First-principles data

As1 O3 Y1 (space group R3m) was studied in r2SCAN, where its largest longitudinal component of the piezoelectric stress tensor in any direction equals 0.56 C/m², its longitudinal piezoelectric d constant maximised over direction equals 8.3 pC/N, its maximum shear piezoelectric response d_shear equals 15.7 pC/N, its magnitude of d_h equals 1.4 pC/N, its largest longitudinal piezoelectric voltage constant equals 116 mV m/N and its maximum k_t² equals 3.2 %. Ge1 O4 Ti1 (space group I-4m2) was studied in r2SCAN, where its largest longitudinal component of the piezoelectric stress tensor in any direction equals 0.38 C/m², its longitudinal piezoelectric d constant maximised over direction equals 2.0 pC/N, its maximum shear piezoelectric response d_shear equals 5.5 pC/N, its magnitude of d_h equals 0.0 pC/N, its largest longitudinal piezoelectric voltage constant equals 13.5 mV m/N and its maximum k_t² equals 0.3 %. PrBS3 (space group Pna21) was studied in r2SCAN, where its largest longitudinal component of the piezoelectric stress tensor in any direction equals 0.34 C/m², its longitudinal piezoelectric d constant maximised over direction equals 5.3 pC/N, its maximum shear piezoelectric response d_shear equals 9.8 pC/N, its magnitude of d_h equals 2.2 pC/N, its largest longitudinal piezoelectric voltage constant equals 49.8 mV m/N and its maximum k_t² equals 1.3 %. Within r2SCAN, Ag1 B3 O5 (space group Pna21) is found to have a largest longitudinal component of the piezoelectric stress tensor in any direction of 0.27 C/m², a longitudinal piezoelectric d constant maximised over direction of 2.0 pC/N, a maximum shear piezoelectric response d_shear of 6.1 pC/N, a magnitude of d_h of 1.0 pC/N, a largest longitudinal piezoelectric voltage constant of 32.1 mV m/N and a maximum k_t² of 0.6 %. ordered MgTe0.5Se0.5 (space group I-42d) was studied in r²SCAN+rVV10 and r²SCAN, where its largest longitudinal component of the piezoelectric stress tensor in any direction equals 0.22 C/m², its longitudinal piezoelectric d constant maximised over direction equals 5.1 pC/N, its maximum shear piezoelectric response d_shear equals 8.9 pC/N, its magnitude of d_h equals 0.0 pC/N, its largest longitudinal piezoelectric voltage constant equals 79.6 mV m/N and its maximum k_t² equals 1.1 %. Within r²SCAN+rVV10 and HSE06, C2H8Cl2MnN4O2 (space group Iba2) is found to have a largest longitudinal component of the piezoelectric stress tensor in any direction of 0.16 C/m², a maximum k_t² of 1.5 %, a highest transverse thin-film piezoelectric coefficient e_31,f of 0.32 C/m² and a maximum piezoelectric energy-harvesting figure of merit (FOM) of 1.5 GPa. C6H15NO8 (space group P21) was studied in r²SCAN+rVV10 and r²SCAN, where its largest longitudinal component of the piezoelectric stress tensor in any direction equals 0.73 C/m², its longitudinal piezoelectric d constant maximised over direction equals 9.0 pC/N, its magnitude of d_h equals 9.5 pC/N, its largest longitudinal piezoelectric voltage constant equals 180 mV m/N, its maximum k_t² equals 11.7 % and its highest transverse thin-film piezoelectric coefficient e_31,f equals 0.12 C/m². Fe1 Nb2 Ni1 Sn2 (space group I-42d) was studied in r2SCAN, where its largest longitudinal component of the piezoelectric stress tensor in any direction equals 1.88 C/m², its longitudinal piezoelectric d constant maximised over direction equals 13.5 pC/N, its maximum shear piezoelectric response d_shear equals 26.5 pC/N, its magnitude of d_h equals 0.0 pC/N, its largest longitudinal piezoelectric voltage constant equals 35.9 mV m/N and its maximum k_t² equals 3.9 %. Within r²SCAN+rVV10 and r²SCAN, H3 N1 (space group P213) is found to have a largest longitudinal component of the piezoelectric stress tensor in any direction of 0.21 C/m², a longitudinal piezoelectric d constant maximised over direction of 11.0 pC/N, a maximum shear piezoelectric response d_shear of 19.0 pC/N, a magnitude of d_h of 0.0 pC/N, a largest longitudinal piezoelectric voltage constant of 327 mV m/N and a maximum k_t² of 6.2 %. Be1 Te2 Zn1 (space group Cm) was studied in r²SCAN+rVV10 and r²SCAN, where its largest longitudinal component of the piezoelectric stress tensor in any direction equals 0.20 C/m², its longitudinal piezoelectric d constant maximised over direction equals 2.0 pC/N, its maximum shear piezoelectric response d_shear equals 2.6 pC/N, its magnitude of d_h equals 0.7 pC/N, its largest longitudinal piezoelectric voltage constant equals 23.7 mV m/N and its maximum k_t² equals 0.4 %. Within r2SCAN, La2 O7 Zr2 (space group Cmc21) is found to have a largest longitudinal component of the piezoelectric stress tensor in any direction of 1.92 C/m², a largest longitudinal piezoelectric voltage constant of 47.9 mV m/N and a highest transverse thin-film piezoelectric coefficient e_31,f of 3.99 C/m². Within r²SCAN+rVV10 and r²SCAN, As1 Ba1 Se2 (space group C2) is found to have a largest longitudinal component of the piezoelectric stress tensor in any direction of 0.26 C/m², a magnitude of d_h of 2.2 pC/N, a maximum k_t² of 1.5 %, a highest transverse thin-film piezoelectric coefficient e_31,f of 0.46 C/m² and a maximum piezoelectric energy-harvesting figure of merit (FOM) of 1.6 GPa.